{"compound": "ZrV3Si4", "space_group": "Pm", "method": "DFT-PBE", "average V-site bond length (7 nearest neighbors) [Å]": 2.571}